Computed values

formula  symmetry  case  method  remark  result  lab value
Mn₃Co₇  P4/mmm  (101)-oriented surface, 9.6 Å thick film  PET-OMat-S (machine-learned potential)  not the ground state  E_surf 2.64 J/m^2  -
A15 Ta₃Si  Pm3̄n  -  WC  -  DOS within ~0.4 eV of E_F 0.941 states/eV per atom  -
half-Heusler HfIrAs  -  -  r2SCAN meta-GGA  -  mean atomic volume 18.8 Å^3/atom  -
Pb4Hf3TiO12  Pm  Sb substituting for Pb (site 3 of 3), 1 in 8  r2SCAN meta-GGA  -  substitutional energy 1.92 eV  -
Pd₃Ni₃Ag₂Sn₄  P2/m  neutral Ni monovacancy (11-fold site), 24-atom host supercell, chemical potentials taken from the elemental phases  HSE06 hybrid DFT  doubtful: it includes the strain energy of another functional's geometry  formation enthalpy 0.26 eV  -
La₂Pd₆B  R3̄m  (0001)-oriented surface, 5.1 Å thick film  GGA-PBEsol  -  E_vac − E_F 3.71 eV  -
NbPt6Ni2  C2/m  (100) surface, 22.0 Å film  GGA-PBEsol  -  E_vac − E_F 5.18 eV  -
La₂BiTe  R3̄m  substitutional Se impurity at the Te site, on 1 of 7 sublattice sites  GGA-PBEsol  -  substitutional energy -0.60 eV  -
Ta₃WSe₈  -  neutral Se monovacancy (site 3 of 4) in a sheet, 36-site supercell  HSEsol  doubtful: a label or description may not fit the structure that was computed  E_vac − E_F 5.66 eV  -
YNi4As2  P42/mnm  (001) surface, 9.3 Å film  GGA-PBEsol  -  calculated band gap E_g 0.00 eV  -
Ta2WGe3Si3  C2  (001) surface, 6.6 Å film  r2SCAN meta-GGA  -  nearest-neighbor distance averaged over all atoms 2.550 Å; height difference between the highest and lowest nuclei in the film 4.800 Å; minimum atomic pair distance r_min 2.520 Å  -
WMo  Amm2  -  HSE06 hybrid DFT  doubtful: it includes the strain energy of another functional's geometry  ΔE_f 0.00 eV per atom  -
Y5Zr3N8  R-3m  neutral Zr vacancy, 32-atom cell, from the pure elements  DFT-LDA  doubtful: it includes the strain energy of another functional's geometry  formation enthalpy 6.46 eV  -
monoclinic aluminium niobate  -  substitutional Re impurity at the Nb site, on 1 of 6 sublattice sites  DD-PBE0  -  calculated widest band gap in the vicinity of the Fermi level 3.265 eV; calculated energy separation between the highest filled and lowest empty states 3.265 eV; total magnetization of the cell 2 μ_B; largest atomic spin magnetic moment 0.936 μ_B  -
HfPtPdCu  I4̄m2  (100)-oriented surface, 5.9 Å thick film  r2SCAN meta-GGA  -  E_vac − E_F 4.38 eV  -
Sc₅ZrRh₆  C2/m  substitutional Ag impurity at the Rh site (next to 6 Sc and 2 Zr), on 1 of 18 sublattice sites  r2SCAN meta-GGA  -  length of lattice vector a 4.596 Å; lattice parameter b 13.75 Å; c-axis lattice parameter 6.436 Å; avg. dopant–NN distance (8 neighbors) 2.858 Å; relative change in volume per atom 0.939 %  -
Sn₄SbAs₂  I4̄2m  (101)-oriented surface, 10.5 Å thick film  r2SCAN meta-GGA  -  E_surf 0.46 J/m^2  -
VRh3Ga2  P4/mmm  (110) surface, 4.0 Å film  GGA-PBEsol  -  DOS within ~0.2 eV of E_F 0.994 states/eV per atom  -
TaPt  P4/mmm  -  DFT-LDA  -  calculated band gap E_g 0.00 eV  TaPt (phase not stated): band gap 0 eV (a metal, no gap)
Sr₂AsI  R3̄m  (112̄0)-oriented surface, 18.2 Å thick film  PET-OMAD-S (machine-learned potential)  -  E_surf 0.62 J/m^2  -
Pb₃CdSn₂Se₆  P1  -  HSE06 hybrid DFT  -  calculated widest band gap in the vicinity of the Fermi level 0.766 eV; calculated energy separation between the highest filled and lowest empty states 0.766 eV  -
Sr₂ZnPAs  Cmc2₁  -  r2SCAN meta-GGA  without LO-TO splitting  highest-frequency Γ mode without LO–TO splitting 260 cm-1  -
MgSc2N  P63/mmc  (11-20) surface, 8.0 Å film  r2SCAN meta-GGA  -  DOS within ~0.2 eV of E_F 0.955 states/eV per atom  -
D022 vanadium trialuminide  I4/mmm  substitutional Sc impurity at the vanadium site, on 1 of 9 sublattice sites  HSE06 hybrid DFT  -  DOS within ~0.4 eV of E_F 0.203 states/eV per atom  -